Computed values

Within HSE06, a 2D sheet of Cl6 Mg2 Mn1 (space group C2/m) (1L) is found to have an ionization potential (IP) of 7.89 eV.
As1 Cu1 Mg1(11-20) (space group P3m1) (8.2 Å thin film) was studied in r2SCAN, where its ionization potential (IP) equals 4.46 eV.
Bi1 Lu1 O4(010) (space group P2/c) (10.8 Å thin film) was studied in EV93 (remark: doubtful: the cells may differ in a second way, such as a distortion that only some of them made, so their differences needn't come from the stated change), where its ionization potential (IP) equals 6.59 eV.
A sheet of PtS2Cl2 (space group C2/m) (2 layers) was studied in HISS, where its ionization potential (IP) equals 7.84 eV.
Within HSE06, the (11-20) surface plane of potassium lanthanum sulfide (KLaS2) (space group R-3m) (6.4 Å thin film) is found to have an ionization potential (IP) of 4.70 eV.
Within LDA, ordered Mg0.5Cd0.5S0.5Se0.5(010) (space group Cm) (4.2 Å thin film) is found to have an ionization potential (IP) of 6.41 eV.
ordered Cd0.5Hg0.5S0.5Se0.5(100) (space group Pmn21) (6.3 Å thin film) was studied in r2SCAN, where its ionization potential (IP) equals 6.04 eV.
Within HSE12s, the (101) surface of LaNbO4 (space group I41/a) (14.6 Å film) is found to have an ionization potential (IP) of 6.53 eV.
The (010) surface of Pb6S2SeTe3 (space group C2/m) (13.2 Å film) was studied in PBEsol, where its ionization potential (IP) equals 4.70 eV.
Within HSE06, B1 Ga4 P4 Sb1(11-20) (space group R3m) (3.8 Å thin film) is found to have an ionization potential (IP) of 5.72 eV.
ordered GaP0.6As0.4(010) (space group Cm) (7.8 Å thin film) was studied in HSE06, where its ionization potential (IP) equals 5.66 eV.
Mg2 Ni1 O3(11-20) (space group P-3m1) (7.5 Å thin film) was studied in HISS, where its ionization potential (IP) equals 5.51 eV.